DFT results

optB88-vdW on rev-vdW-DF2 geometries run on bare WC(0001), ending in W, ordered monolayer of the carboxylic acid C13H26O2 (R-COOH → RCOO* + ½ H2, R = dodecyl), 4.55 molecules per nm², 1 per cell (remark: not checked against measurements; noisy by about 0.05 eV) finished: Φ_bare = 5.07 eV
optB88-vdW on rev-vdW-DF2 geometries run on (0001) face of bare rhenium, ordered monolayer of the amine C12H27N (R-NH2 → RNH2*, R = dodecyl), 3.81 molecules per nm², 1 per cell (remark: not checked against measurements; noisy by about 0.05 eV) finished: Φ_bare = 5.26 eV
BEEF-vdW on rev-vdW-DF2 geometries run on bare RuO2(110), ordered monolayer of the amine C8H19N (R-NH2 → RNH2*, R = octyl), 3.4 molecules per nm², 2 per cell (remark: not checked against measurements; r2SCAN+rVV10's magnetism here may be an artefact) finished: Φ_bare = 5.79 eV
BEEF-vdW on rev-vdW-DF2 geometries run on (111) face of bare aluminum, ordered monolayer of the thiol C8H18S (R-SH → RS* + ½ H2, R = octyl), 3.63 molecules per nm², 1 per cell (remark: not checked against measurements) finished: Φ_bare = 4.29 eV